DFT results

iridium (space group Fm-3m), Ir_i at the 1/2⟨110⟩ 60° dislocation, Burgers vector 1/2⟨110⟩, line along ⟨110⟩, glide plane (111), one defect per 8.1 Å of line; DFT-PBEsol; core-centre distance of the minimum-energy site 1.2 Å
gallium monoarsenide (space group F-43m), Ga vacancy at the As core of the 60° perfect dislocation, Burgers vector 1/2⟨110⟩, line along ⟨110⟩, glide plane (111), core structure: glide set, with a 5/7 ring and a single period, one defect per 16.0 Å of line; DFT-r2SCAN; lowest-energy site to core center distance (q = +1) 0.6 Å
carbon (space group Fd-3m), C_i at the Lomer dislocation, Burgers vector 1/2⟨110⟩, line along ⟨110⟩, glide plane (001), core structure: 5/7 ring, one defect per 10.1 Å of line; DFT-r2SCAN (remark: the crystal between the cell's cores is strongly sheared); lowest-energy site to core center distance (q = 0) 0.9 Å; percentage excess in Voronoi volume, in the pristine core, at its preferred site in charge state 0 14.1 %